[r2SCAN meta-GGA] an extra Y atom in amorphous TiO2, charge +3, mean over cells' lowest sites (remark: this method missed its lab check; a learned potential made the glass): first-neighbour distance of the Y atom = 2.23 Å